When cubic BiSnTi$_{6}$ in Pm$\bar{3}$, no. 200 is calculated with r2SCAN meta-GGA, the number of electrons in occupied 6s states per Bi atom is 1.6, the occupied Bi 6s band centre relative to E$_{F}$ is -12.18 eV, the number of electrons in occupied 6p states per Bi atom is 3.8 and the occupied Bi 6p band centre relative to E$_{F}$ is -3.99 eV.